DFT results

crystal & system & theory & remark & harmonic wavenumber [cm-1] \\
\hline
(101) surface of α-cristobalite SiO$_{2}$ with 4.9 Q³ silanols/nm² & band of the C-H stretch of CH3 bonded to N (one mode per cell) at the reacting site after the step O-H* + HfCp(NMe2)3 → O-Hf(NMe2)3* + CpH, simulation cell of 1.6 nm² & rev-vdW-DF2 & such values missed their lab check in r2SCAN+rVV10; the product may have lower forms & 3057 \\